First-principles data

- splitting of CH3NCNCH2* into CH3NCN* and CH2* on the CoSi2(111) surface with silicon as the outermost layer: harmonic transition-state theory on r2SCAN+rVV10//rev-vdW-DF2 (remark: the same calculation in rev-vdW-DF2 missed its lab check on barriers) log10(k_1/s⁻¹), forward step, T = 200 °C 3.6, log10(k_1/s⁻¹), forward step, T = 300 °C 5.3, log10(k_1/s⁻¹), forward step, T = 400 °C 6.4, log10 of the reverse reaction rate per site in s⁻¹ at unit coverages and 300 °C 1.4
- a-In–Ga–Zn–O with cation ratio In:Ga:Zn = 3:1:2, In atom (bonded to 5 O; 2.41 Å from the defect) at an O vacancy (charge +2; the missing O was bonded to 1 In, 1 Ga and 2 Zn; nearest metals Ga at 1.9 Å, In at 2.4 Å, Zn at 2.4 Å, Zn at 2.9 Å and Zn at 3.0 Å): LAK on r2SCAN geometries (remark: such values missed their lab check, which had only other elements; a learned potential made the glass; includes a lasting rearrangement of the glass) C_Q(¹¹⁵In) -277 MHz
- a-InGaZnO4, O atom (of a hydroxyl; neighbours In at 2.12 Å (which has 6 O), In at 2.12 Å (6 O); H at 0.963 Å; 0.96 Å from the defect) at an O vacancy holding two H (charge +2; as one H on metal and a hydroxyl; the missing O was bonded to 2 Ga and 1 Zn; nearest metals Ga at 1.8 Å, Ga at 1.9 Å, Zn at 2.5 Å, Zn at 3.9 Å and Ga at 3.9 Å): LAK ΔSCF on r2SCAN geometries (remark: a learned potential made the glass; without the cell's charged background, about 0.2 eV higher per unit of positive charge) O 1s chemical shift in binding energy, referenced to the average of all O sites in the defect-free film 0.84 eV
- t-phase Hf0.5Zr0.5O2 (space group P42/nmc) with 12.5 cation% Lu and 12.5 cation% Nb, no applied stress, one SQS realization with cell contents Hf12Zr12Lu4Nb4O64: r2SCAN+rVV10 (remark: not checked against measurements) shortest lattice parameter of the pseudocubic cell 5.079 angstrom, second-longest pseudocubic lattice parameter 5.093 angstrom, max(a_pc, b_pc, c_pc) 5.181 angstrom
- GaP, O substitutional on P, charge 0, spin 1/2, about C3v symmetry, nucleus: P with 4 Ga at 2.35 to 2.36 Å, 2.36 Å from the atom with the most spin, mean of 3 alike: DD-PBE0 on HSE06 geometries (remark: the isotropic part lacks core polarization) isotropic component of the phosphorus-31 hyperfine tensor 69.7 MHz, ³¹P dipolar HFC A_dip (A∥ = A_iso + 2A_dip) 13.0 MHz
- La/Ta co-substituted ZrO2 (monoclinic, P21/c) with cation fractions of 6.25% and 6.25%, respectively, no applied stress, one SQS realization with cell contents Zr28La2Ta2O64: r2SCAN+rVV10 effective number of nearest neighbors of La 6.7, average first-shell bond length of La 2.357 angstrom, effective number of nearest neighbors of Zr 6.7, average first-shell bond length of Zr 2.145 angstrom, effective number of nearest neighbors of Ta 6.5, average first-shell bond length of Ta 2.046 angstrom
- O(2×1)/Mo(110) with threefold-hollow adsorption at θ_O = 0.5, Cl atom (bonded to Hf, and to Mo of the surface) of intact adsorbed HfCl4, surface coverage 0.89 nm⁻²: PBEsol ΔSCF on r2SCAN+rVV10 geometries (remark: its lab check passed, but had no case like this; at best metastable, as a reacted form is lower) binding energy of the Cl 2p3/2 photoemission line (zero at the Fermi level, calibrated using one measured line) 198.97 eV
- HI on a β-Si3N4(0001) substrate with NH2 and NH areal densities of 6.0 and 6.0 nm⁻², respectively, adsorbed without dissociation, 0.67/nm²: r2SCAN+rVV10 (remark: not checked against measurements; at best metastable, as a reacted form is lower in r2SCAN+rVV10) adsorption energy, negative when adsorption is favourable -0.27 eV
- gas-phase ion-pair formation e⁻ + In(vinyl) → In⁺ + C2H3⁻ + e⁻: CCSD(T)//ωB97X-D3(BJ) (remark: not checked against measurements) 0 K thermochemical threshold energy 7.67 eV
- rutile (TiO2), Pd substitutional on Ti, chemical potentials referenced to the elemental phases: HSE06 (remark: a hybrid suits this metal reservoir poorly; not checked against measurements) formation energy with the Fermi level at midgap 8.91 eV, lowest-formation-energy charge state at midgap 0.00 e, E_form at the VBM (q = 0) 8.91 eV, E_form at the VBM (q = -1) 10.82 eV, E_form at the VBM (q = -2) 12.94 eV
- isolated neutral S–Xe atom pair, head-on approach along the lowest potential curve found, at the stated c.m. energy: scalar-relativistic MP2 (remark: not checked against measurements) distance of closest approach r_0 at E = 1 eV 2.193 angstrom, distance of closest approach r_0 at E = 3 eV 1.941 angstrom, distance of closest approach r_0 at E = 10 eV 1.688 angstrom, distance of closest approach r_0 at E = 30 eV 1.438 angstrom, distance of closest approach r_0 at E = 100 eV 1.136 angstrom, distance of closest approach r_0 at E = 300 eV 0.845 angstrom
- t-phase HfO2 (P42/nmc) with 12.5% Sc (cation-site basis) and 3.12% compensating O vacancies (O-site basis), lattice-matched to the polar phase's (001) plane under +2% biaxial strain, own minimum-energy orientation, cation disorder from a single Hf28Sc4O62 SQS: r2SCAN+rVV10 (remark: the tetragonal cell is distorted, and is tetragonal only on average) average volume per cation 34.24 Å^3, average biaxial film stress σ_f (compressive negative) 5.4 GPa
- a-In–Ga–Zn–O with cation ratio In:Ga:Zn = 5:1:6, O atom (bonded to 2 In and 2 Zn; to 1 In and 2 Zn without the defect; 2.96 Å from the defect) at an O vacancy holding two H (charge 0; as two H on metals; the missing O was bonded to 2 In and 1 Ga; nearest metals Ga at 1.8 Å, In at 2.1 Å, Zn at 3.0 Å, In at 3.2 Å and Zn at 3.4 Å): r²SCAN (remark: such values missed their lab check; a learned potential made the glass; includes a lasting rearrangement of the glass) ¹⁷O QCC (C_Q) -2.68 MHz, η_Q 0.65
- a-SiO2 (4.1 OH/nm²), reaction O-[C6H15Si]* + HfCl4 → O-HfCl3* + [C6H15Si]Cl at a full inhibitor layer of butyl(dimethylamino)dimethylsilane (bound by SiMe2(nBu)(NMe2) + H* → SiC6H15* + C2H7N; 2.1 per nm²), 1.45 nm² periodic slab, gas held at 10 Pa: transition-state theory on ωB97M-V//r2SCAN+rVV10 (remark: not checked against measurements; one patch of a glass that a learned potential made; the slab has a lower form; with estimated vibrations) common logarithm of the net per-site reaction rate in s⁻¹ at 150 °C, competition from other reactions ignored -12.7, common logarithm of the net per-site reaction rate in s⁻¹ at 250 °C, competition from other reactions ignored -10.3, common logarithm of the net per-site reaction rate in s⁻¹ at 350 °C, competition from other reactions ignored -8.7
- aqueous conversion of [In(C2H4N4)(OH)(H2O)4]²⁺ (octahedral, singlet, ligand bound by 1 ring N, protonated at ring N) to [In(C2H4N4)(OH)(H2O)5]²⁺ (pentagonal bipyramidal, singlet, ligand bound by 1 ring N, protonated at ring N), balanced by liquid water; ligand, in any protonation state: 3-amino-1,2,4-triazole: r2SCAN-D4/SMD//B3LYP-D4 with no outer waters (remark: not checked against measurements) standard Gibbs energy change (ΔG°, 25 °C) 25.1 kJ/mol
- sinoite (Si2N2O), O-vacancy pair (O_N–V_Si), net charge -3 e: r²SCAN Si Bader charge (one atom, 0.8 Å from the defect center) 3.19 e, O Bader charge (one atom, 0.9 Å from the defect center) -1.63 e, O Bader charge (one atom, 2.0 Å from the defect center) -1.62 e, N Bader charge (one atom, 2.1 Å from the defect center) -2.30 e, O Bader charge (one atom, 2.2 Å from the defect center) -1.63 e, Si Bader charge (one atom, 2.5 Å from the defect center) 3.17 e